## AlNbO4 (Pbcn)
DFT (r2SCAN) results
shear modulus G: 120 GPa
elastic modulus: 310 GPa
Poisson ratio (ν): 0.29
ρ_calc: 5.07 g/cc
modulus of hydrostatic compression: 249 GPa
elastic anisotropy index Aᵁ: 0.52